Calculated properties

When Cs2AgH2I2F3 (C2) is calculated with r2SCAN+rVV10, the formation energy is -1.74 eV/atom.

We ran r²SCAN on FeAl2Te (iron aluminum telluride) (P4/nmm) and found that its formation energy is -0.22 eV/atom.

When Sr3Y2Mo3O6N6 (I4132) (nonmagnetic calculation) is calculated with r²SCAN, the formation energy is -2.06 eV/atom.

When Li2Ni7O8 (lithium nickel oxide) (P-3m1) is calculated with r2SCAN+U, the formation energy is -1.37 eV/atom.